Q: What does r2SCAN+rVV10 give for PtLa5Sb2 (Pbam)?
A: The volume per atom is 31.6 Å³/atom.

Task: estimate the r2SCAN+rVV10 result for Ni2Sr2Ge (R-3m).
Answer: volume per atom 26.2 Å³/atom

Task: estimate the r2SCAN+rVV10 result for AmFrSe2 (R-3m).
Answer: volume per atom 34.5 Å³/atom

Task: estimate the r2SCAN+rVV10 result for MgCaSrSbP (Cmc21).
Answer: volume per atom 28.5 Å³/atom

Q: What does DFT (r2SCAN) give for Ga7Au3La (R-3c)?
A: The volume per atom is 18.8 Å³/atom.

Task: estimate the DFT (r2SCAN) result for Fe2NiAu (P4/mmm).
Answer: volume per atom 13.0 Å³/atom

Task: estimate the DFT (r2SCAN) result for PtCoFe (I4mm).
Answer: volume per atom 12.9 Å³/atom

Task: estimate the DFT (r2SCAN) result for Al3ZnNi6 (P21/m).
Answer: volume per atom 11.4 Å³/atom

Q: What does DFT (r2SCAN) give for Y2TiPt9 (P4/mmm)?
A: The volume per atom is 16.5 Å³/atom.

Task: estimate the r2SCAN+rVV10 result for TaAgK2Te4 (Fddd).
Answer: volume per atom 35.8 Å³/atom

Q: What does DFT (r2SCAN) give for Ni2TiMgSb2 (I-42d)?
A: The volume per atom is 17.6 Å³/atom.

Q: What does DFT (r2SCAN) give for ordered Zr0.5Ti0.5Mn2 (R3m)?
A: The volume per atom is 15.4 Å³/atom.

Task: estimate the DFT (r2SCAN) result for HfTiAl2 (P4/mmm).
Answer: volume per atom 17.4 Å³/atom

Task: estimate the DFT (r2SCAN) result for ZrMgSb (I4/mmm).
Answer: volume per atom 23.5 Å³/atom

Q: What does DFT (r2SCAN) give for AuNiSb2 (P-3m1)?
A: The volume per atom is 20.4 Å³/atom.

Task: estimate the DFT (r2SCAN) result for TiBiS2 (P2/c).
Answer: volume per atom 22.0 Å³/atom

Task: estimate the r2SCAN+rVV10 result for SnGe2F8 (C2/m).
Answer: volume per atom 14.8 Å³/atom

Task: estimate the r2SCAN+rVV10 result for Ba2Au3InBi4 (P-4m2).
Answer: volume per atom 29.8 Å³/atom

Task: estimate the DFT (r2SCAN) result for GaIrCoTi (F-43m).
Answer: volume per atom 13.5 Å³/atom

Q: What does DFT (r2SCAN) give for PbIn2Eu (P4/mmm)?
A: The volume per atom is 27.4 Å³/atom.

Q: What does r2SCAN+U+rVV10 give for Ti2K3Br9 (P21)?
A: The volume per atom is 30.8 Å³/atom.

Q: What does r2SCAN+U give for Np3PbRb4O12 (Im-3m)?
A: The volume per atom is 16.6 Å³/atom.

Task: estimate the r2SCAN+rVV10 result for LiTlSnTe2 (C2/m).
Answer: volume per atom 31.6 Å³/atom

Q: What does DFT (r2SCAN) give for W5MoCr4 (P4/mmm)?
A: The volume per atom is 14.1 Å³/atom.